When an O atom (bonded to 2 Ga and 1 Zn; 3.93 Å from the defect) at interstitial H (charge +1; as a hydroxyl; nearest metals Ga at 2.2 Å, Zn at 2.4 Å, Ga at 2.7 Å, In at 2.8 Å and In at 2.9 Å) in amorphous oxide with a metal composition of In:Ga:Zn = 1:4:1 is calculated with DFT (r2SCAN) (remark: not checked against measurements; a learned potential made the glass; without the cell's charged background, about 0.2 eV higher per unit of positive charge; with the core hole its sign may differ), the initial-state O 1s binding-energy shift (relative to its element's mean in the defect-free film) is -0.06 eV and the initial-state O 1s binding-energy shift (relative to the same atom without the defect) is 0.19 eV.

We ran DFT (r2SCAN) on an O atom (bonded to 1 In and 2 Ga; 3.31 Å from the defect) at interstitial H (charge +1; as a hydroxyl; nearest metals Ga at 2.5 Å, In at 2.6 Å, Zn at 2.7 Å, In at 2.8 Å and Ga at 2.8 Å) in amorphous In-Ga-Zn oxide (In:Ga:Zn = 2:3:1) (remark: not checked against measurements; a learned potential made the glass; without the cell's charged background, about 0.2 eV higher per unit of positive charge; with the core hole its sign may differ) and found that its initial-state O 1s binding-energy shift (relative to its element's mean in the defect-free film) is 0.21 eV and its initial-state O 1s binding-energy shift (relative to the same atom without the defect) is -0.04 eV.

When an O atom (bonded to 1 In, 1 Ga and 2 Zn; 2.80 Å from the defect) at an O vacancy (charge +2; the missing O was bonded to 2 Ga and 1 Zn; nearest metals Ga at 1.4 Å, Zn at 2.2 Å, Ga at 2.5 Å, Zn at 2.7 Å and Zn at 2.8 Å) in amorphous oxide with a metal composition of In:Ga:Zn = 2:1:3 is calculated with DFT (r2SCAN) (remark: not checked against measurements; a learned potential made the glass; includes a lasting rearrangement of the glass; without the cell's charged background, about 0.2 eV higher per unit of positive charge; with the core hole its sign may differ), the initial-state O 1s binding-energy shift (relative to its element's mean in the defect-free film) is 0.14 eV and the initial-state O 1s binding-energy shift (relative to the same atom without the defect) is 0.33 eV.

When an O atom (neighbours Ga at 1.81 Å (which has 4 O), Ga at 1.82 Å (4 O), In at 2.13 Å (6 O)) in a-InGaO (In:Ga = 1:5) (non-defective cell, melt-quench realization 4) is calculated with DFT (r2SCAN) (remark: not checked against measurements; a learned potential made the glass), the initial-state O 1s binding-energy shift (relative to its element's mean in the defect-free film) is -0.24 eV.

We ran DFT (r2SCAN) on an O atom (bonded to 4 Zn; 3.37 Å from the defect) at an O vacancy holding two H (charge +2; as one H on metal and a hydroxyl; the missing O was bonded to 1 Ga and 3 Zn; nearest metals Ga at 1.7 Å, Zn at 2.1 Å, Zn at 2.1 Å, Zn at 2.3 Å and Zn at 3.4 Å) in a-GaZnO (Ga:Zn = 1:5) (remark: not checked against measurements; a learned potential made the glass; without the cell's charged background, about 0.2 eV higher per unit of positive charge; with the core hole its sign may differ) and found that its initial-state O 1s binding-energy shift (relative to its element's mean in the defect-free film) is 0.09 eV and its initial-state O 1s binding-energy shift (relative to the same atom without the defect) is 0.00 eV.

When an O atom (bonded to 2 In and 1 Ga; 3.95 Å from the defect) at interstitial H (charge -1; as a hydroxyl; nearest metals In at 2.7 Å, Zn at 2.7 Å, Zn at 2.7 Å, Ga at 2.9 Å and Zn at 3.0 Å) in amorphous oxide with a metal composition of In:Ga:Zn = 2:1:2 is calculated with DFT (r2SCAN) (remark: not checked against measurements; a learned potential made the glass; metals trap two of the electrons, and in HSE06 such forms are almost never as stable as charge +1; includes a lasting rearrangement of the glass; without the cell's charged background, about 0.2 eV higher per unit of positive charge; with the core hole its sign may differ), the initial-state O 1s binding-energy shift (relative to its element's mean in the defect-free film) is -0.08 eV and the initial-state O 1s binding-energy shift (relative to the same atom without the defect) is -0.10 eV.

We ran DFT (r2SCAN) on an O atom (bonded to 1 In, 1 Ga and 2 Zn; 2.84 Å from the defect) at interstitial H (charge -1; as H on metal; nearest metals Zn at 1.8 Å, Zn at 1.8 Å, Zn at 2.5 Å, Zn at 2.7 Å and In at 3.0 Å) in amorphous In-Ga-Zn oxide (In:Ga:Zn = 1:1:2) (remark: not checked against measurements; a learned potential made the glass; usually not the lowest form at this charge; without the cell's charged background, about 0.2 eV higher per unit of positive charge; with the core hole its sign may differ) and found that its initial-state O 1s binding-energy shift (relative to its element's mean in the defect-free film) is 0.09 eV and its initial-state O 1s binding-energy shift (relative to the same atom without the defect) is -0.09 eV.

When an O atom (bonded to 3 Ga; 2.92 Å from the defect) at an O vacancy holding one H (charge +1; as H on metal; the missing O was bonded to 1 In and 2 Ga; nearest metals Ga at 1.9 Å, In at 2.1 Å, Ga at 2.4 Å, Zn at 2.8 Å and In at 3.6 Å) in amorphous oxide with a metal composition of In:Ga:Zn = 1:2:1 is calculated with DFT (r2SCAN) (remark: not checked against measurements; a learned potential made the glass; without the cell's charged background, about 0.2 eV higher per unit of positive charge; with the core hole its sign may differ), the initial-state O 1s binding-energy shift (relative to its element's mean in the defect-free film) is 0.12 eV and the initial-state O 1s binding-energy shift (relative to the same atom without the defect) is 0.03 eV.